{"compound": "monoclinic ordered GaP0.25As0.75", "space_group": "Cm", "system": "neutral As_Ga (site 1 of 8), pure-element reservoirs, 32-atom supercell", "method": "HSE06 hybrid DFT", "remark": "doubtful: it includes the strain energy of another functional's geometry", "E_form [eV]": 2.7}
{"compound": "triclinic Ti2HfN3", "space_group": "P-1", "system": "neutral Hf_Ti (site 2 of 2), pure-element reservoirs, 24-atom supercell", "method": "MACE-MPA-0 (machine-learned potential)", "E_form [eV]": 0.1}
{"compound": "rhombohedral Y4TeSe2", "space_group": "R-3m", "system": "neutral V_Y (6-fold site), pure-element reservoirs, 28-atom supercell", "method": "DFT (PBEsol)", "E_form [eV]": 1.4}
{"compound": "tetragonal CuRu4Nb3", "space_group": "I4/mmm", "system": "neutral V_Nb (8-fold site), pure-element reservoirs, 32-atom supercell", "method": "GAM", "remark": "doubtful: it includes the strain energy of another functional's geometry", "E_form [eV]": 3.9}
{"compound": "orthorhombic TaBa5N4F2", "space_group": "Amm2", "system": "neutral V_Ba (4-fold site), pure-element reservoirs, 36-atom supercell", "method": "r2SCAN meta-GGA", "E_form [eV]": 0.8}
{"compound": "InGaN2", "space_group": "Cc", "system": "neutral In-on-Ga antisite (site 1 of 2), 32-atom cell, from the pure elements", "method": "r2SCAN+D3(BJ)-ATM", "E_form [eV]": 1.1}
{"compound": "ReTe2", "system": "neutral V_Te (site 3 of 4) in a sheet, Te-rich limit, 36-atom supercell", "method": "DFT-LDA", "remark": "doubtful: it includes the strain energy of another functional's geometry", "E_form [eV]": 2.8}
{"compound": "TlIn4I5", "space_group": "Immm", "system": "neutral In interstitial, 30-atom cell, from the pure elements", "method": "HSE06 hybrid DFT", "remark": "doubtful: it includes the strain energy of another functional's geometry", "E_form [eV]": 1.6}
{"compound": "monoclinic CuPt3", "space_group": "C2/m", "system": "neutral N_i, Pt-rich limit, 36-atom supercell", "method": "DFT (PBEsol)", "E_form [eV]": 2.5}
{"compound": "Zr2Sn2PtS10", "space_group": "P3m1", "system": "neutral S vacancy (site 7 of 10), 45-atom cell, from the pure elements", "method": "rev-vdW-DF2", "E_form [eV]": 1.6}
{"compound": "SnGe2STe2", "space_group": "P3m1", "system": "neutral Te-on-S antisite, 24-atom cell, from the pure elements", "method": "r2SCAN meta-GGA", "E_form [eV]": 0.4}
{"compound": "InAl5", "space_group": "P4/mmm", "system": "neutral In-on-Al antisite (site 2 of 3), 54-atom cell, In-rich", "method": "HSE06 hybrid DFT", "remark": "doubtful: it includes the strain energy of another functional's geometry", "E_form [eV]": 0.8}
{"compound": "monoclinic Fe2P2O7", "space_group": "C2/m", "system": "neutral V_O (site 1 of 3), pure-element reservoirs, 33-atom supercell", "method": "mBEEF", "remark": "doubtful: it includes the strain energy of another functional's geometry", "E_form [eV]": 3.7}
{"compound": "tetragonal Al4InAu3Ca2", "space_group": "P-4m2", "system": "neutral V_Au (4-fold site), pure-element reservoirs, 30-atom supercell", "method": "DFT (PBEsol)", "E_form [eV]": 1.9}
{"compound": "monoclinic Cu4TiHf2Si4", "space_group": "C2/m", "system": "neutral Cu_Si (next to 2 Cu, 4 Hf, 1 Si and 2 Ti), pure-element reservoirs, 33-atom supercell", "method": "r2SCAN meta-GGA", "E_form [eV]": 0.9}
{"compound": "UNi4Zn", "space_group": "F-43m", "system": "neutral Zn vacancy, 24-atom cell, from the pure elements", "method": "MACE-MPA-0 (machine-learned potential)", "E_form [eV]": 1.1}